DFT results

1. KNaSnF6 (No. 149): DFT (r2SCAN) energy of formation -3.0 eV per atom
2. MgTiAuPt (No. 216): DFT-PBEsol bulk modulus 151 GPa